1. methylated amorphous SiO2 as a model for SiOCH, with 2.8 Si–CH3 nm⁻² and 1.4 OH nm⁻², bis(cyclopentadienyl)ruthenium adsorbed on a full inhibitor layer of butylphosphonic acid (bound by BuPO3H2 + OH* → PC4H10O3* + H2O; 0.7 per nm²), lateral cell area: 1.45 nm²: HSE06-D3(BJ)//r2SCAN+rVV10 (remark: not checked against measurements; one patch of a glass that a learned potential made; the slab may have a lower form) molecular adsorption energy (negative if bound) -0.85 eV
2. bare Ru(0001), tricarbonyl(1,3-cyclohexadiene)ruthenium adsorbed on a full inhibitor layer of aniline (bound by aniline → C6H6N* + ½ H2; 1.9 per nm²), less one molecule per cell,, 1.57 nm² cell: optB88-vdW//r2SCAN+rVV10 (remark: not checked against measurements) molecular adsorption energy (negative if bound) -3.60 eV